Computed values

1. non-crystalline In–Ga–Zn oxide with [In]:[Ga]:[Zn] = 3:1:1, In atom (bonded to 6 O; 3.95 Å from the defect) at interstitial H (charge -1; as H on metal; nearest metals Zn at 1.6 Å, In at 1.9 Å, In at 2.3 Å, Zn at 3.0 Å and Zn at 3.5 Å): DFT (r2SCAN) (remark: not checked against measurements; a learned potential made the glass; usually not the lowest form at this charge; without the cell's charged background, about 0.2 eV higher per unit of positive charge; with the core hole its sign may differ) initial-state In 1s core-level shift (CLS) from the mean In binding energy in the defect-free film -0.23 eV, initial-state chemical shift of the In 1s XPS binding energy from the same atom's defect-free value -0.01 eV